{"formula": "clean germanium-terminated silicon (001) surface, 2×1", "case": "reaction As (second layer) + Ge (top layer) → As (top layer) + Ge (second layer) (direct exchange between the top two layers; the two bonded atoms swap places directly, with no adatom or vacancy to help), periodic surface cell, 2.36 nm²", "xc": "transition-state theory on r²SCAN+rVV10", "remark": "not checked against measurements; its electronic state is in doubt", "log10 of the rate constant in s⁻¹ at 400 °C": 2.1, "log10 of the rate constant in s⁻¹ at 600 °C": 4.6, "log10 of the rate constant in s⁻¹ at 800 °C": 6.3, "log10 of the rate constant in s⁻¹ at 1000 °C": 7.4}
{"formula": "bare a-InGaZnO4", "case": "surface Zn atom (bonded to 3 O, and to Cl of the adsorbate; 1.7 Å below the adsorbate-free surface's top heavy atom) beside intact adsorbed Si2Cl6, surface coverage 0.86 nm⁻²", "xc": "PBEsol ΔSCF on r²SCAN+rVV10 geometries", "remark": "its lab check passed, but had no case like this; one small patch, and a learned potential made the glass; at best metastable, as a reacted form is lower", "XPS chemical shift of Zn 2p3/2 from the substrate component [eV]": 0.45}